First-principles data

film of cubic RbH(100) on cubic SrTiO₃(100) | r2SCAN+rVV10 | W_sep: 1.10 J/m² | d_min (film–substrate): 1.90 Å | interface dipole Δ: -2.76 eV
film of orthorhombic PtGe₂(101) on zircon-type HfSiO₄(100) | r2SCAN+rVV10 (remark: this method failed a lab check: work of separation) | W_sep: 0.863 J/m²
film of orthorhombic LaAsTe(001) on cubic MgAl₂O₄(100) | r2SCAN+rVV10 | d_min (film–substrate): 2.32 Å
tetragonal Al₂ZnMo [I4̄m2] | r²SCAN | V/N: 14.5 Å3/atom